DFT results

[PET-OMat-S (machine-learned potential)] LiAgF2 in I-42d, no. 122, (1 1 0)-oriented surface, 9.2 Å film: E_surf = 0.30 J m-2
[PET-OMat-S (machine-learned potential)] Co2Pd in P-3m1, no. 164, (11-20)-oriented surface, 6.6 Å film: E_surf = 1.87 J m-2
[PET-MAD-S 1.6 (machine-learned potential)] Ga3P2As in I-4m2, no. 119, (1 0 0)-oriented surface, 5.8 Å film: E_surf = 0.85 J m-2
[DFT (PBEsol)] TiNbGe2Si2 in C2, no. 5, (1 0 0)-oriented surface, 4.3 Å film: E_surf = 1.68 J m-2
[DFT (PBEsol)] Nb2W in Fmmm, no. 69, (0 0 1)-oriented surface, 13.7 Å film: E_surf = 2.39 J m-2
[PET-OMAD-S (machine-learned potential)] W2GeSi3 in Cmmm, (010) surface, 4.0 Å film: E_surf = 2.21 J m-2
[DFT (PBEsol)] CsCl-type ScAg, (1 1 0)-oriented surface, 12.0 Å film: E_surf = 1.28 J m-2
[DFT (PBE)] Nb in Im-3m, (110) surface, 14.0 Å film: E_surf = 2.10 J m-2 [observed: Nb (Im-3m): mean surface energy 2.1 J/m² (high temperature, near melting point)]
[r2SCAN meta-GGA] delta′-NbN in P63/mmc, no. 194, (10-10)-oriented surface, 5.0 Å film: E_surf = 2.16 J m-2
[SevenNet-0 (machine-learned potential)] Ag2NiSn in P4/nmm, (100) surface, 8.4 Å film: E_surf = 0.90 J m-2
[DFT (PBE)] Sc4AlInN6 in Pmmn, no. 59, (0 1 0)-oriented surface, 14.2 Å film: E_surf = 2.46 J m-2
[r2SCAN meta-GGA] K2PdAs2 in Cmcm, no. 63, (1 0 0)-oriented surface, 9.9 Å film (remark: doubtful: it includes the strain energy of another functional's geometry): E_surf = 0.42 J m-2
[DFT-LDA] WTiO4 in Pmma, (100) surface, 5.9 Å film (remark: doubtful: it includes the strain energy of another functional's geometry): E_surf = 1.29 J m-2
[r2SCAN+rVV10] BaSi2 in I41/amd, (110) surface, 8.3 Å film (remark: doubtful: it includes the strain energy of another functional's geometry): E_surf = 0.76 J m-2
[PET-OMat-S (machine-learned potential)] MoNiSi in F-43m, (110) surface, 7.8 Å film: E_surf = 1.60 J m-2
[DFT-LDA] Ti2AgIn in P4mm, no. 99, (1 1 0)-oriented surface, 7.0 Å film: E_surf = 1.51 J m-2
[DFT (PBE)] pyrite-type CdS2 in Pa-3, (001) surface, 12.6 Å film: E_surf = 0.25 J m-2
[MEAM (force field)] Cu3Ni in Pm-3m, no. 221, (1 1 1)-oriented surface, 8.2 Å film: E_surf = 1.24 J m-2
[DFT (PBE)] TiSi in Cmmm, no. 65, (0 1 0)-oriented surface, 10.3 Å film (remark: doubtful: it includes the strain energy of another functional's geometry): E_surf = 1.15 J m-2
[r2SCAN meta-GGA] TiCrP in P-62m, (10-10) surface, 5.5 Å film (remark: doubtful: it includes the strain energy of another functional's geometry): E_surf = 2.64 J m-2
[DFT (PBEsol)] PtNiSi2 in Pmn21, (100) surface, 7.0 Å film (remark: doubtful: it includes the strain energy of another functional's geometry): E_surf = 1.90 J m-2
[DFT (PBEsol)] ScAlO3 in R3c, (11-20) surface, 7.6 Å film: E_surf = 1.60 J m-2
[DFT (PBE)] PtNiGe in Pmmn, (100) surface, 7.0 Å film (remark: doubtful: it includes the strain energy of another functional's geometry): E_surf = 1.12 J m-2
[PET-OMAD-S (machine-learned potential)] TiAsTe in Immm, no. 71, (1 0 0)-oriented surface, 5.3 Å film: E_surf = 1.01 J m-2